First-principles data

In2O3(111) (bixbyite, clean surface), surface O atom (bonded to 3 In, and to Hf of the adsorbate; 0.2 Å below the adsorbate-free surface's top heavy atom; one of 3 alike) beside reacted HfCl4 (split into Cl3Hf (on In and O) and Cl (on In)), θ = 0.56 nm⁻² | r2SCAN+rVV10 (remark: other products may be lower) | length of the shortest oxygen–indium bond: 2.23 Å | longest O-In bond distance: 2.48 Å | d(O–Hf_ads): 2.04 Å
bond cleavage in IrCl(CO)3* yielding Ir(CO)3* and Cl* on the Al/Ir-terminated (110) facet of IrAl decorated with Ir adatoms at 15.6 nm⁻², surface cell area 1.02 nm² | harmonic transition-state theory on r2SCAN+rVV10//rev-vdW-DF2 (remark: the same calculation in rev-vdW-DF2 missed its lab check on clean surfaces' barriers; it may split as it lands; may be too fast, as any rise to the separated fragments isn't counted) | log10 k_fwd (s⁻¹) at 200 °C: 11.1 | log10 k_fwd (s⁻¹) at 300 °C: 11.4 | log10 k_fwd (s⁻¹) at 400 °C: 11.6
SF6 on F-terminated wurtzite ZnO(10-10), 11.9 F per nm², intact molecule, surface coverage 0.75 nm^-2 | HSE06-D3//r2SCAN+rVV10 (remark: not checked against measurements; the surface is metastable, as it has a lower form) | adsorption energy (negative if bound): -0.26 eV
zinc-blende GaAs (space group F-43m), Se on As's site next to a vacancy of As, net spin 1 μB at charge -1 and 0 μB at charge -2, in a metastable form at charge -1 | HSE06 hybrid DFT (remark: one charge is never the lowest (negative U); the same atoms are lower as another defect; it has rearranged away from the named sites; such energies were too low in their lab check) | vertical emission energy for radiative electron capture at charge state -1: 0.53 eV | vertical absorption energy for exciting an electron from the defect at charge -2 to the conduction band: 0.86 eV | vertical emission energy for radiative capture of a hole by the defect in charge state -2: 0.49 eV | vertical photoionisation energy for hole release from charge state -1: 0.82 eV
zinc-blende SiGe (space group F-43m), P on Ge's site next to interstitial O, an ordered alloy, charge 0, spin 1/2, about Cs symmetry, nucleus: O with 1 P at 1.59 Å and 1 Si at 1.64 Å, part of the defect, 1.59 Å from the atom with the most spin | HSE06 hybrid DFT (remark: this charge is never the stable one; probably depends on the cell's size; sensitive to the k-mesh) | ¹⁷O isotropic hyperfine coupling constant: -34.4 MHz | A_dip(¹⁷O) (A∥ = A_iso + 2A_dip): -0.16 MHz | ¹⁷O quadrupolar coupling constant CQ: -7.96 MHz | EFG asymmetry parameter η: 0.07 | ∫(ρ↑ − ρ↓) dV over the atom's Voronoi cell: 0.027 electrons | integrated s spin density inside the atomic PAW sphere: 0.003 electrons
amorphous oxide of In and Zn in the atomic ratio 1:2, In atom (neighbours O at 2.10, 2.10, 2.12, 2.23 and 2.24 Å; nearest metal Zn at 2.98 Å; 2.97 Å from the defect) at an O vacancy (charge +2; the missing O was bonded to 2 In and 2 Zn; nearest metals Zn at 2.2 Å, Zn at 2.7 Å, In at 2.8 Å, In at 3.0 Å and Zn at 3.1 Å) | LAK on r2SCAN geometries (remark: such values missed their lab check, which had only other elements; a learned potential made the glass) | QCC C_Q for In-115: 311 MHz | EFG asymmetry parameter η: 0.65
layer of SiO2 on top of Si3N4, O atom (bonded to 2 Si at 1.63 to 1.70 Å with an angle of 132°; 1.6 Å from the defect's centre; 0.7 Å into the amorphous Si3N4 from the interface) at a regular Si atom (as a self-trapping site) (charge -2; 1.0 Å into the amorphous Si3N4 from the interface) in a stack | HSE06 hybrid DFT (remark: one small model of the interface; a lower structure may be missing) | IAO partial charge on O in the ground state: -0.92 e
Al(CH3)3I* on Al3Ta(110) (Al-terminated) with 8.6 C per nm² pre-adsorbed, surface cell area 1.4 nm² | rev-vdW-DF2 (remark: the surface itself rearranges; the layer rearranges into a lower form than its reference; an adsorbate has partly split; the layer has a lower arrangement that the search missed; may include a further rebuilding of the surface) | change in surface work function after adsorption: -0.38 eV | highest harmonic vibrational frequency of the adsorbate: 3013 cm^-1
Al(iPr-amd)Cl2 adsorbed on Al-terminated Ni2Al3(10-11), iPr-amd: N,N'-diisopropylacetamidinate | detailed balance with unit sticking on r2SCAN+rVV10//rev-vdW-DF2 (remark: the same calculation in rev-vdW-DF2 missed its lab check on binding energies; some starts fell apart, so it may be short-lived) | log10 of the thermal desorption rate constant k_des in s⁻¹ at 200 °C: 1.9 | log10 of the thermal desorption rate constant k_des in s⁻¹ at 300 °C: 5.2 | log10 of the thermal desorption rate constant k_des in s⁻¹ at 400 °C: 7.5
SiH3SiHSiH3* on Mo3Si(110) (Si-terminated) with 5.9 I per nm² pre-adsorbed, surface cell area 1.35 nm² | rev-vdW-DF2 (remark: an adsorbate has partly split) | net Bader charge of the adsorbate: -0.29 e | change in surface work function after adsorption: 0.10 eV | highest harmonic vibrational frequency of the adsorbate: 2194 cm^-1
gas-phase dissociative ionization e⁻ + YH(tBu)2 → YH(tBu) + tBu⁺ + 2 e⁻ | r2SCAN-D4//ωB97X-D3(BJ) (remark: not checked against measurements) | thermodynamic threshold energy at 0 K: 9.02 eV
gas-phase dissociation TeMe(NiPr2) → Te(NiPr2) + CH3 | PBE0-D3(BJ)//ωB97X-D3(BJ) (remark: not checked against measurements) | BDE at 0 K: 2.00 eV
amorphous phase of In-Ga-Zn-O with 3:2:1 cation stoichiometry, O atom (bonded to 3 In and 1 Ga; 2.31 Å from the defect) at interstitial H (charge +1; as a hydroxyl; nearest metals Ga at 2.4 Å, In at 2.5 Å, In at 2.8 Å, In at 2.9 Å and In at 3.0 Å) | r2SCAN meta-GGA (remark: such values missed their lab check; a learned potential made the glass) | C_Q (e²qQ/h) of ¹⁷O: 4.18 MHz | EFG asymmetry parameter η: 0.33
polar orthorhombic (Pca21) ZrO2 with Ga on 6.25% of the cation sites and compensating vacancies on 1.56% of the O sites, (001) film at -1% biaxial strain, one quasi-random Zr30Ga2O63 cell, lowest unconstrained path found for polarization reversal in 32 formula units | HSE06 on r2SCAN+rVV10 geometries (remark: not checked against measurements) | switching barrier Eb: 23.1 meV per formula unit
IrO2 (space group P42/mnm), Os migration by the vacancy mechanism, on Ir's site, paired with a vacancy of Ir | optB86b-vdW on r2SCAN geometries (remark: not checked against measurements) | impurity–vacancy binding energy (positive if attractive): 0.42 eV
O-site vacancy in a low-density amorphous InGaZnO4 model (4.75 g/cm³), per-site values, averaged | HSE06 (relaxed in HSE06) (remark: a learned potential made the glass; not checked against measurements) | lowest vacancy hopping barrier for a single hop in the +2 charge state: 0.75 eV
rutile-phase TiO2 containing 1 Ga and 1 V in place of Ti atoms per 16 formula units, lowest-energy config. found, zero-stress cell, s.g. Cm, ideal-rutile axes a ≤ b, monodomain, const. strain, 0 K | DFT-LDA (remark: the same calculation in r2SCAN+rVV10 missed its lab check; the cell is polar, so this may be a frozen ferroelectric's response; undoped rutile TiO2 comes out much too soft) | ⟨εs⟩: 153 | a-axis static dielectric constant: 142 | εb(0): 142 | zero-frequency relative permittivity for E ∥ c: 174
Ge, defect pair of the vacancy and substitutional Bi, S = 1/2 center of roughly Cs symmetry in charge state 0, lattice constants from experiment | HSE06 hybrid DFT (remark: probably depends on the cell's size; sensitive to the k-mesh) | total net spin on bismuth atoms: 0.00 electrons | total net spin on germanium atoms: 1.00 electrons
Ni (space group Fm-3m, cubic), substrate-free layer, 0.49 nm thick, parallel to the (110) plane, number of atomic layers N = 4 | r2SCAN on rescaled PBEsol geometries (remark: not checked against measurements) | per-atom excess energy E_exc vs. bulk (0 K): 0.678 eV/atom | effective surface energy γ_eff at 0 K (excess energy per nominal area): 2.54 J/m²
AlF2I adsorbed on Al-terminated NiAl(100) | detailed balance with unit sticking on RPBE//rev-vdW-DF2 (remark: the same calculation in rev-vdW-DF2 missed its lab check on binding energies) | log10 of the thermal desorption rate constant k_des in s⁻¹ at 200 °C: -4.7 | log10 of the thermal desorption rate constant k_des in s⁻¹ at 300 °C: -0.9 | log10 of the thermal desorption rate constant k_des in s⁻¹ at 400 °C: 1.7
GaN, defect pair of a Ga-site vacancy and S at the N position, charge -1, spin 1/2, about C1 symmetry, nucleus: Ga with 4 N at 1.93 to 1.96 Å, 1.93 Å from the atom with the most spin | DD-PBE0 on HSE06 geometries | ⁶⁹Ga quadrupole coupling constant: 14.2 MHz | ∫(ρ↑ − ρ↓) dV over the atom's Voronoi cell: -0.004 electrons
Co atom dissolved interstitially in amorphous AlN, mean of per-cell minimum-energy sites | r2SCAN meta-GGA (remark: not checked against measurements; a learned potential made the glass) | (2+/+) thermodynamic transition level above the valence band edge: 0.46 eV | (+/0) thermodynamic transition level above the valence band edge: 1.61 eV | (0/−) thermodynamic transition level above the valence band edge: 2.24 eV
the aqueous cleavage of the Si-C bond of SiF3-CH2Cl (a cluster model of a low-k film, as made or after a plasma) by OH⁻, 3 further explicit waters, etchant at 1 mol/L, associative path | LC-ωPBE-D3(BJ)/SMD//B3LYP-D4 (remark: this method missed its lab check) | G_rel of the reactant complex (RC) at 25 °C, with the infinitely separated reactants set to zero: 34.5 kJ mol⁻¹ | G_rel of the 1st intermediate (adduct, T = 25 °C, referenced to separated reactants): -64.8 kJ mol⁻¹ | Gibbs free energy of TS2 (Si–O bond formation) relative to the separated reactants at 25 °C: -32.0 kJ mol⁻¹ | ΔG of the second intermediate vs. separated reactants (adduct, 25 °C): -36.1 kJ mol⁻¹ | Gibbs free energy of TS3 relative to separated reactants, Si-C cleavage with H transfer, at 25 °C: 64.4 kJ mol⁻¹ | G(product complex) − G(separated reactants) at 25 °C: -165.9 kJ mol⁻¹
bare monoclinic HfO2(-111), C atom (bonded to 3 H and S) of intact adsorbed MeSH, coverage 0.76 per nm² | PBEsol ΔSCF on r2SCAN+rVV10 geometries (remark: its lab check passed, but had no case like this; at best metastable, as a reacted form is lower) | C 1s core ionization energy (relative to the vacuum level of the surface with no adsorbate, calibrated using one experimental peak): 290.87 eV
amorphous oxide of Ga and Zn in the atomic ratio 1:1, O atom (neighbours Ga at 1.89 Å (which has 5 O), Ga at 1.91 Å (5 O), Zn at 2.09 Å (4 O), Zn at 2.32 Å (5 O); 3.71 Å from the defect) at an O vacancy (charge +2; the missing O was bonded to 1 Ga and 3 Zn; nearest metals Ga at 2.1 Å, Zn at 2.7 Å, Zn at 2.8 Å, Zn at 2.9 Å and Ga at 3.2 Å) | HSE06 on r2SCAN geometries (remark: such values missed their lab check; a learned potential made the glass; includes a lasting rearrangement of the glass; the sign means little, as η is near 1) | C_Q (e²qQ/h) of ¹⁷O: 5.04 MHz | EFG asymmetry parameter η: 0.92
amorphous phase of In-Ga-Zn-O with 1:2:1 cation stoichiometry, Ga atom (neighbours O at 1.83, 1.84 and 1.85 Å; H at 1.65 Å; nearest metal Zn at 3.05 Å; 1.65 Å from the defect) at an O vacancy holding one H (charge -1; as H on metal; the missing O was bonded to 1 In and 2 Ga; nearest metals Ga at 1.9 Å, Ga at 1.9 Å, Zn at 3.0 Å, Ga at 3.1 Å and Ga at 3.2 Å) | r2SCAN meta-GGA (remark: such values missed their lab check; a learned potential made the glass; it may ionize in a larger cell; metals trap two of the electrons, and in HSE06 such forms are almost never as stable as charge +1; includes a lasting rearrangement of the glass) | ⁷¹Ga quadrupolar coupling constant C_Q: 10.5 MHz | EFG asymmetry parameter η: 0.52
a 6-layer stack of WS2 in AbA BcB CaC AbA CaC BcB stacking, sites lettered from the bottom, anions in capitals | DFT-LDA (remark: not checked against measurements; the LDA lacks long-range dispersion) | per-interface interlayer cohesive energy: 12.10 meV/Å²
Nb-doped MgZnO2 (Pmc2₁), 6.25% Nb_Mg, 1.3×10²¹ cm⁻³, ordered alloy, periodic dopants in charge state q = 0, undoped lattice parameters from r2SCAN, w/o SOC | LAK on r2SCAN geometries (remark: not checked against measurements) | EF − EC (rigid-band approximation, undoped host at the same electron concentration): 1.084 eV | DOS at the Fermi level in the rigid-band approximation (undoped host, same electron density): 2.3e+21 per eV per cm³
H2O2 adsorbed on bare Pt(111), coverage 0.94 per nm², reacted: split into 2 × OH (on Pt), 1 O-O bond opened | vdW-DF2 (remark: the same calculation in r2SCAN+rVV10 missed its lab check; other products may be lower) | reaction energy for chemisorption from the gas, with reaction at the surface (negative = exothermic): -2.41 eV
diamond cubic Si (space group Fd-3m), Pt on Si's site next to Sb on Si's site, charge 0, spin 1/2, about Cs symmetry, nucleus: Si with 1 Pt at 2.30 Å and 3 Si at 2.32 to 2.41 Å, 2.3 Å from the atom with the most spin, mean of 2 alike | DD-PBE0 on HSE06 geometries | ∫(ρ↑ − ρ↓) dV over the atom's Voronoi cell: 0.054 electrons
HCOO* on Rh(100) | optB88-vdW//rev-vdW-DF2 (remark: the same calculation in rev-vdW-DF2 missed its lab check) | energy of formation from H2O(g), CH4(g) and H2(g): 0.87 eV
bare rutile GeO2(110), ordered monolayer of the thiol C18H38S (R-SH → RS* + H*, R = octadecyl, H* on a surface anion) | BEEF-vdW on rev-vdW-DF2 geometries (remark: not checked against measurements; sensitive to the slab's thickness; a small difference, which magnifies errors; at one density or more, not every molecule is bonded to the surface; at one density or more, protons moved, so the layer isn't quite the equation's product) | ΔE_rxn per additional molecule for a coverage change from 3.74 to 4.20 nm⁻² (exothermic if negative): -2.8 eV